First-principles data

## Na2HgSnS3Te [Cm]
DFT (PBEsol) results
formation energy: -0.6 eV/atom

## YGaH6 [R-3m], +1% biaxial strain in the (0001) plane
DFT (PBEsol) results
wavenumber of the lowest-lying optical phonon at the Brillouin zone centre (negative if imaginary): 117.9 cm⁻¹

## Sn₄Se₃Te [R-3m, #166]
PET-OMat-S (machine-learned potential) results
wavenumber of the lowest-lying optical phonon at the Brillouin zone centre (negative if imaginary): -35.37 cm⁻¹

## NbRb₂SeCl₅ [I4mm, #107], at 6 GPa
r2SCAN meta-GGA results
calculated Eg (direct): 1.505 eV

## GaInNa₂H₄ [Amm2, #38], +0.8% uniaxial strain along [001]
HSE06 hybrid DFT results
calculated energy gap: 1.4 eV

## BaLa [P-6m2]
DFT-LDA results
remark: doubtful
mean Fermi velocity ⟨vF⟩: 2.591 10⁵ m/s

## ZnCdMgTeO₆ [R3, #146]
r2SCAN+D3(BJ)-ATM results
electron effective mass: 0.29 mₑ

## RbAsTe2 [R3m]
DFT (PBEsol) results
bulk modulus B0: 32 GPa

## MnCu2Sb [Fm-3m]
TM results
formation energy: 0.2 eV/atom

## RhCu2Sn [C2/m]
HISS results
electronic DOS in a window of about ±0.4 eV centered on the Fermi energy: 0.375 states/eV per atom

## MoWTaTi [Cmm2, #35]
r2SCAN meta-GGA results
intrinsic resistivity at 300 K: 21 micro-ohm cm

## AlGa₂InAs₄ [R3m, #160]
PET-MAD-S 1.6 (machine-learned potential) results
formation energy: -0.4 eV/atom

## AgHg2GaO4 [I-42m]
DFT (PBEsol) results
volume: 15 Å³ per atom

## AlInScN₃ [P3m1, #156], +2% biaxial strain in the (0001) plane, other dimensions held
G0W0+BSE results
n_BSE(589 nm): 2.909

## In₄NP₃ [P3m1, #156]
HSE06 hybrid DFT results
calculated energy gap: 0.0 eV

## HfIr2 [Cmmm]
DFT-LDA results
volume: 15 Å³ per atom

## TaAu3 [P63/mmc]
HSE06 hybrid DFT results
remark: doubtful: it includes the strain energy of another functional's geometry
formation energy: 0.1 eV/atom

## Zn₅Au [P-62m, #189]
BEEF-vdW results
volume: 16 Å³ per atom

## YPdAs [F-43m]
DFT (PBEsol) results
formation energy: -1.1 eV/atom

## Pd₂Cl₅F₃ [Cm, #8], -2.4% biaxial strain in the (001) plane
CHGNet 0.3.0 (machine-learned potential) results
volume: 21 Å³ per atom

## cotunnite HfO2 [Pnma], +2.4% biaxial strain in the (001) plane
r2SCAN meta-GGA results
calculated Eg (direct): 4.046 eV
observed: unstrained HfO2 (phase not stated): smallest direct gap 5.9 eV

## SrBa₂As₂ [P-3m1, #164], +1.5% biaxial strain in the (0001) plane
AM05 results
wavenumber of the lowest-lying optical phonon at the Brillouin zone centre (negative if imaginary): 70.47 cm⁻¹

## Zn₂InZr [I-4m2, #119]
SCAN results
volume: 18 Å³ per atom

## HfZn2Sb [I-4m2]
rSCAN results
volume: 18 Å³ per atom

## Rb2Na2MgZn3As4 [Fmm2], at 1.5 GPa
HSE06 hybrid DFT results
calculated energy gap: 1.0 eV

## YCsS₂ [R-3m, #166]
HSE06 hybrid DFT results
calculated energy gap: 3.1 eV

## In3NbS4 [I-43m]
DD-r2SCANH+SOC results
calculated energy gap: 2.7 eV

## PtBe₅ [F-43m, #216], -1.2% biaxial strain in the (001) plane
MS0 results
energy relative to the unstrained structure: 3.812 meV atom⁻¹
mean in-plane normal stress in the tension-positive convention: -5.903 GPa

## GaAgZnCa [F-43m, #216]
DFT (PBEsol) results
wavenumber of the lowest-lying optical phonon at the Brillouin zone centre (negative if imaginary): 88.01 cm⁻¹

## Cu₂Rh₂ScHfSi₄ [C222, #21]
AM05 results
volume: 14 Å³ per atom

## In₂S₂Se [R-3m, #166]
DFT-LDA results
wavenumber of the lowest-lying optical phonon at the Brillouin zone centre (negative if imaginary): -38.18 cm⁻¹

## AgPt₄ [R-3m, #166]
r2SCAN meta-GGA results
volume: 16 Å³ per atom